LiAlSiO4 [I-4]
functional: HSE06 hybrid DFT
calculated VBM–CBM gap: 7.2 eV